Calculations on AgAlTeSe [I212121] with HSE06 yield an elastic Debye temperature of 206.7 K.

With PBEsol, we obtain for Pb<sub>3</sub>Zn<sub>2</sub>S<sub>2</sub>Te<sub>3</sub> [Cm] an elastic Debye temperature of 134.8 K and a hole mass (harmonic mean over directions) of 0.527 m_e.

With PET-OMAD-S (machine-learned potential), we obtain for Li<sub>2</sub>AgPSe<sub>4</sub> [I-42m] an elastic Debye temperature of 188.6 K.

With r2SCAN, we obtain for barium aluminum gallium oxide (BaAlGa<sub>3</sub>O<sub>7</sub>) [P6<sub>3</sub>] an elastic Debye temperature of 540.2 K.

Calculations on barium titanium tin oxide (Ba<sub>2</sub>TiSnO<sub>6</sub>) [Fm-3m] with HSE06 yield an elastic Debye temperature of 561.5 K.

Calculations on gold tin antimonide (Au<sub>5</sub>Sn<sub>2</sub>Sb<sub>2</sub>) [C2/m] with r2SCAN yield an elastic Debye temperature of 122.2 K.

With PET-OMat-S (machine-learned potential), we obtain for Co<sub>4</sub>Pd<sub>3</sub>Pt intermetallic [Cm] an elastic Debye temperature of 328.4 K.

Calculations on Cd8Te3Se4S [P3m1] with PET-OMAD-S+D3(BJ) (machine-learned potential) yield an elastic Debye temperature of 162.6 K.

With MACE-MPA-0 (machine-learned potential), we obtain for manganese iridium selenide (Mn<sub>3</sub>Ir<sub>2</sub>Se<sub>8</sub>) [C2/m] (remark: not the ground state) an elastic Debye temperature of 176.9 K.

Calculations on Ta<sub>2</sub>MoMnRu<sub>2</sub> intermetallic [I4mm] with PBEsol yield an elastic Debye temperature of 351.8 K.

Calculations on MoCo<sub>2</sub>Ni intermetallic [Fmmm] with HSE06 yield an elastic Debye temperature of 541.6 K.

With r2SCAN, we obtain for CrIr<sub>5</sub> intermetallic [Amm2] an elastic Debye temperature of 401.2 K.

Calculations on CoGa<sub>2</sub> intermetallic [P4/mmm] with PET-OMat-S (machine-learned potential) yield an elastic Debye temperature of 390.0 K.

With PBEsol, we obtain for ordered CdS<sub>0.2</sub>Se<sub>0.8</sub> [I-4] an elastic Debye temperature of 188.7 K.

With r2SCAN, we obtain for BaSr<sub>2</sub>CaSb<sub>2</sub>O [I4mm] an elastic Debye temperature of 238.3 K.

Calculations on CuAgTlAlS<sub>4</sub> [I-4] with PBEsol yield an elastic Debye temperature of 251.5 K.

Calculations on magnesium cobalt copper oxide (Mg<sub>2</sub>Co<sub>3</sub>CuO<sub>6</sub>) [Pm] with PET-OMat-S (machine-learned potential) (remark: not the ground state) yield an elastic Debye temperature of 556.2 K.

Calculations on Sr2TiO3F2 [P4/nmm] with PBEsol yield an elastic Debye temperature of 416.0 K.

Calculations on magnesium nickel telluride (MgNi<sub>5</sub>Te<sub>6</sub>) [P-31m] with r2SCAN yield an elastic Debye temperature of 225.0 K.

With r2SCAN, we obtain for Pt6NiZn2 [Fmmm] an elastic Debye temperature of 288.5 K.

With r2SCAN, we obtain for LiAgAlGaS<sub>4</sub> [I-4] an elastic Debye temperature of 316.4 K.

Calculations on Na<sub>5</sub>HCl<sub>4</sub> [C2/m] with SevenNet-0+D3(BJ) (machine-learned potential) yield an elastic Debye temperature of 331.4 K.

Calculations on Mg3PdCu [Cmcm] with PBEsol yield an elastic Debye temperature of 331.1 K.

With HSE06, we obtain for Hf2NiSi2 [P4/mbm] an elastic Debye temperature of 423.5 K.

With GFN1-xTB (tight binding), we obtain for GeC [P4<sub>2</sub>/mnm] an elastic Debye temperature of 572.3 K.

With LDA, we obtain for CdHg2Te3 [Cmc21] an elastic Debye temperature of 136.8 K.

Calculations on ordered In<sub>0.2</sub>Ga<sub>0.8</sub>As<sub>0.8</sub>Sb<sub>0.2</sub> [Imm2] with PBEsol yield an elastic Debye temperature of 289.2 K.

Calculations on Ge<sub>9</sub>C [Cm] with PET-OMAD-S (machine-learned potential) yield an elastic Debye temperature of 347.3 K.

With PBEsol, we obtain for magnesium cadmium zinc selenide (MgCdZnSe<sub>3</sub>) [P3m1] an elastic Debye temperature of 220.4 K.

Calculations on AcLaTl<sub>2</sub>Te<sub>2</sub>Se<sub>2</sub> [P2/m] with HSE06 yield an elastic Debye temperature of 160.3 K.

With PBEsol, we obtain for magnesium manganese selenide (Mg<sub>2</sub>MnSe<sub>3</sub>) [Imm2] (remark: not the ground state) an elastic Debye temperature of 223.8 K.

Calculations on ordered CsI<sub>0.5</sub>Br<sub>1.5</sub> [Cm] with CAM-B3LYP yield an elastic Debye temperature of 71.03 K.